## Rh (space group #225), brittle cleavage along a (111) sheet of Sn solutes occupying Rh lattice sites, 4.0 Sn per nm² or 1 per 4 primitive cells of the plane, neutral cell, cut between atomic planes 2.19 Å apart
r2SCAN results
remark: this method missed its lab check
segregation energy per Sn atom from the bulk to the relaxed fracture surface (negative for an embrittler): -1.25 eV
relative change in relaxed W_sep vs. the pure crystal: -17.6 %